Computed values

crystal & case & functional & remark & result \\
\hline
non-crystalline Al$_2$O$_3$ with an areal fluorine density of 7.2 atoms nm⁻² & reaction HfCl4 → HfCl3* + Cl* at a full inhibitor layer of aniline (bound by aniline → aniline*; 0.9 per nm²), 1.11 nm² cell & ωB97M-V//r²SCAN+rVV10 & not checked against measurements; one patch of a glass that a learned potential made; the slab has a lower form & apparent activation energy relative to the separated reactants -1.31 eV; transition-state energy relative to the adsorbed state 0.24 eV; ΔE$_{TS}$, inhibited minus uninhibited surface, each at its best site 0.20 eV \\
bare Co(0001) surface & reaction Ru(acac)2(CO)2 → Ru(acac)(CO)2* + acac* (Ru(acac)2(CO)2 = bis(acetylacetonato)dicarbonylruthenium), 1.47 nm² cell & r²SCAN+rVV10 & this method missed its lab check on barriers; a higher saddle may lie on the way & apparent activation energy relative to the separated reactants -1.30 eV \\
amorphous MoO3 with 4.1 OH per nm² (a model of molybdenum's native oxide) & reaction [C2H5O]* + Ru(tmm)(CO)3 → [C2H5O]Ru(tmm)(CO)2* + CO (Ru(tmm)(CO)3 = tricarbonyl(trimethylenemethane)ruthenium) at a full inhibitor layer of ethanol (bound by EtOH + OH* → C2H5O* + H2O; 3.4 per nm²), less one molecule per cell,, 1.46 nm² cell & rev-vdW-DF2//r²SCAN+rVV10 & not checked against measurements; from a constrained structure, not a true saddle; one patch of a glass that a learned potential made & apparent activation energy relative to the separated reactants 1.34 eV; transition-state energy relative to the adsorbed state 1.91 eV \\
bare Ru(0001) surface & reaction [C8H17S]* + Ru(tmm)(CO)3 → [C8H17S]Ru(tmm)(CO)2* + CO (Ru(tmm)(CO)3 = tricarbonyl(trimethylenemethane)ruthenium) at a full inhibitor layer of 1-octanethiol (bound by OctSH → C8H17S* + ½ H2; 5.7 per nm²), 1.57 nm² cell & r²SCAN+rVV10 & not checked against measurements; from a constrained structure, not a true saddle & apparent activation energy relative to the separated reactants 3.03 eV; transition-state energy relative to the adsorbed state 3.34 eV \\
bare Cu(111) surface & reaction HfCl4 → HfCl3* + Cl* at a full inhibitor layer of pinacolborane (bound by HBpin → BC6H12O2* + ½ H2; 2.7 per nm²), less one molecule per cell,, 1.48 nm² cell & rev-vdW-DF2//r²SCAN+rVV10 & not checked against measurements; an unconfirmed saddle; the inhibitors move aside, over an unknown barrier & apparent activation energy relative to the separated reactants -0.86 eV; transition-state energy relative to the adsorbed state 0.23 eV; ΔE$_{TS}$, inhibited minus uninhibited surface, each at its best site -0.23 eV \\
hexagonal La$_2$O$_3$(0001) surface with a hydroxyl density of 10.0 OH/nm² & reaction Ru(tmm)(CO)3 → RuC7H6O3* (in which the surface's O-H bond parts; Ru(tmm)(CO)3 = tricarbonyl(trimethylenemethane)ruthenium) at a full inhibitor layer of butanethiol (bound by BuSH + OH* → C4H9S* + H2O; 5.8 per nm²), less one molecule per cell,, 1.20 nm² cell & ωB97M-V//r²SCAN+rVV10 & not checked against measurements; a higher saddle may lie on the way; an unconfirmed saddle; the slab has a lower form; the surface has many forms, and lower ones may exist & apparent activation energy relative to the separated reactants 1.71 eV; transition-state energy relative to the adsorbed state 2.39 eV; ΔE$_{TS}$, inhibited minus uninhibited surface, each at its best site 1.71 eV \\
bare W(110) surface & reaction HfCl4 → HfCl3* + Cl* at a full inhibitor layer of (tert-butyl)(dimethylamino)dimethylsilane (bound by SiMe2(tBu)(NMe2) → SiC8H20N* + ½ H2; 2.0 per nm²), 1.48 nm² cell & rev-vdW-DF2//r²SCAN+rVV10 & not checked against measurements; from a constrained structure, not a true saddle; the inhibitors move aside, over an unknown barrier; the top may be a constrained point on the way into the layer & apparent activation energy relative to the separated reactants 1.25 eV; ΔE$_{TS}$, inhibited minus uninhibited surface, each at its best site 3.87 eV \\
amorphous HfO2 with 6.7 OH per nm² & reaction HfCl4 → HfCl3* + Cl* at a full inhibitor layer of dichlorodimethylsilane (bound by SiMe2Cl2 + H* → SiC2H6Cl* + HCl; 3.3 per nm²), 1.19 nm² cell & ωB97M-V//r²SCAN+rVV10 & not checked against measurements; an unconfirmed saddle; one patch of a glass that a learned potential made & apparent activation energy relative to the separated reactants 0.84 eV; transition-state energy relative to the adsorbed state 1.66 eV; ΔE$_{TS}$, inhibited minus uninhibited surface, each at its best site 3.39 eV \\
amorphous SiO$_2$ surface bearing 4.1 OH groups per nm² & reaction O-[C3H9Si]* + Y(MeCp)3 → O-Y(MeCp)2* + [C3H9Si]MeCp (Y(MeCp)3 = tris(methylcyclopentadienyl)yttrium) at a full inhibitor layer of (dimethylamino)trimethylsilane (bound by SiMe3(NMe2) + H* → SiC3H9* + C2H7N; 2.8 per nm²), less one molecule per cell,, 1.45 nm² cell & HSE06-D3(BJ)//r²SCAN+rVV10 & not checked against measurements; a higher saddle may lie on the way; from a constrained structure, not a true saddle; one patch of a glass that a learned potential made; the slab has a lower form & apparent activation energy relative to the separated reactants 2.62 eV; transition-state energy relative to the adsorbed state 3.65 eV \\
clean NiAl(110) surface & reaction [C4H9S]* + HfCl4 → Cl* + [C4H9S]HfCl3 at a full inhibitor layer of butanethiol (bound by BuSH → C4H9S* + ½ H2; 6.5 per nm²), 0.92 nm² cell & rev-vdW-DF2//r²SCAN+rVV10 & not checked against measurements; a higher saddle may lie on the way; an inhibitor lifts off the surface, over an unknown barrier; an unconfirmed saddle & apparent activation energy relative to the separated reactants 1.10 eV; transition-state energy relative to the adsorbed state 1.40 eV \\
hydroxylated monoclinic ZrO2(-111), with 4.5 bridging OH per nm², carrying the product of O-H* + Mo(NMe2)4 → O-Mo(NMe2)3* + HNMe2 & reaction Mo(NMe2)3* + H2 → MoH(NMe2)2* + HNMe2 (with further changes of bonds), 1.33 nm² cell & r²SCAN+rVV10 & not checked against measurements; a barrierless path may exist; the precursor's own reaction is doubtful & apparent activation energy relative to the separated reactants 0.69 eV \\
bare WC(0001) with W termination & reaction [C6H5N]H* + Hf(NMe2)4 → [C6H5N]Hf(NMe2)3* + HNMe2 (Hf(NMe2)4 = tetrakis(dimethylamido)hafnium) at a full inhibitor layer of aniline (bound by aniline → C6H6N* + ½ H2; 3.4 per nm²), 0.88 nm² cell & optB88-vdW//r²SCAN+rVV10 & not checked against measurements; the layer has a lower form & apparent activation energy relative to the separated reactants -0.83 eV; adsorbed-product state energy with respect to the isolated reactants -1.81 eV; overall reaction energy, separated reactants to separated products -0.84 eV \\
disordered RuO$_2$ layer on Ru(0001), with 3.8 OH per nm² (a model of ruthenium's native oxide) & reaction [C4H10O3P]H* + Ru(EtCp)2 → [C4H10O3P]Ru(EtCp)* + EtCpH (Ru(EtCp)2 = bis(ethylcyclopentadienyl)ruthenium) at a full inhibitor layer of butylphosphonic acid (bound by BuPO3H2 + OH* → PC4H10O3* + H2O; 3.8 per nm²), 1.57 nm² cell & r²SCAN+rVV10 & not checked against measurements; a spectator ligand has slipped on or left its metal; from a constrained structure, not a true saddle; one patch of a glass that a learned potential made & apparent activation energy relative to the separated reactants 1.91 eV; transition-state energy relative to the adsorbed state 2.84 eV \\
clean TiN(100) surface & reaction RuCpEt(CO)2 → Ru(C5H5)(CO)2* + Et* (RuCpEt(CO)2 = dicarbonyl(cyclopentadienyl)(ethyl)ruthenium) at a full inhibitor layer of acetic acid (bound by AcOH → C2H3O2* + ½ H2; 5.6 per nm²), less one molecule per cell,, 1.78 nm² cell & r²SCAN+rVV10 & not checked against measurements & apparent activation energy relative to the separated reactants 0.47 eV; transition-state energy relative to the adsorbed state 1.71 eV; ΔE$_{TS}$, inhibited minus uninhibited surface, each at its best site 0.80 eV; adsorbed-product state energy with respect to the isolated reactants -0.46 eV \\
bare Rh(111) surface & reaction MoO2Cl2 → MoO2Cl* + Cl* at a full inhibitor layer of aniline (bound by aniline → C6H6N* + ½ H2; 3.0 per nm²), 0.99 nm² cell & rev-vdW-DF2//r²SCAN+rVV10 & not checked against measurements; its electronic state is in doubt; r2SCAN+rVV10's magnetism here may be an artefact & apparent activation energy relative to the separated reactants -0.07 eV; transition-state energy relative to the adsorbed state 0.80 eV; adsorbed-product state energy with respect to the isolated reactants -0.83 eV \\
Si$_{0.5}$Ge$_{0.5}$(100)(2×1) at 1 ML H coverage (one H on each dimer atom) & reaction Ge-H* + MoOCl4 → Ge-Cl* + MoHOCl3, 1.22 nm² cell & r²SCAN+rVV10 & this method missed its lab check on barriers; one random arrangement of the alloy & apparent activation energy relative to the separated reactants 0.00 eV \\
amorphous Si$_3$N$_4$, surface groups: 4.3 NH$_2$/nm² + 4.3 NH/nm² & reaction N-[C6H12BO2]* + Hf(NMe2)4 → N-Hf(NMe2)3* + [C6H12BO2]NMe2 (Hf(NMe2)4 = tetrakis(dimethylamido)hafnium) at a full inhibitor layer of pinacolborane (bound by HBpin + H* → BC6H12O2* + H2; 1.7 per nm²), 1.16 nm² cell & ωB97M-V//r²SCAN+rVV10 & not checked against measurements; its edge-sharing tetrahedra may be unusually reactive; one patch of a glass that a learned potential made; the slab has a lower form & apparent activation energy relative to the separated reactants 0.78 eV; transition-state energy relative to the adsorbed state 1.77 eV; adsorbed-product state energy with respect to the isolated reactants 0.07 eV; overall reaction energy, separated reactants to separated products -0.51 eV \\
native oxide of tungsten, modeled as amorphous WO$_3$ with 4.1 OH per nm² & reaction [C4H9O3P]H* + HfCl4 → [C4H9O3P]HfCl3* + HCl at a full inhibitor layer of butylphosphonic acid (bound by BuPO3H2 + OH* → PC4H10O3* + H2O; 1.4 per nm²), less one molecule per cell,, 1.46 nm² cell & rev-vdW-DF2//r²SCAN+rVV10 & not checked against measurements; one patch of a glass that a learned potential made & apparent activation energy relative to the separated reactants -0.63 eV; transition-state energy relative to the adsorbed state 0.29 eV; adsorbed-product state energy with respect to the isolated reactants -0.79 eV; overall reaction energy, separated reactants to separated products -0.48 eV \\
native cobalt oxide, modelled as wurtzite CoO(0001) with 5.7 bridging OH/nm² & reaction Ru(acac)2(CO)2 → Ru(acac)(CO)2* + acac* (Ru(acac)2(CO)2 = bis(acetylacetonato)dicarbonylruthenium), 1.40 nm² cell & HSE06-D3(BJ)//r²SCAN+rVV10 & r2SCAN+rVV10 missed its lab check on barriers; a lower path may exist & apparent activation energy relative to the separated reactants 0.09 eV \\